First-principles data

When CdP2 (α, Pna21) is measured, the density is 4.18 g/cm³ (single crystal, X-ray). r²SCAN gives beta-CdP2 (space group P43212) a calculated density of 4.13 g/cm^3, an E_compound − E_competing phases of -46 meV atom⁻¹ and an atomisation energy per atom of 2.82 eV atom⁻¹. r²SCAN predicts that the (010) face of Zn₁₆Be₁₆Te₃₁Se (space group Imm2, #44) has a specific surface energy of 0.4 J/m². r²SCAN+rVV10 predicts that the (110) face of TlAuBr₄ (space group C2/c, #15) has a specific surface energy of 0.2 J/m². HSE06 predicts that Ti5Al2C3 (space group R-3m) has a theoretical band-gap energy of 0.0 eV.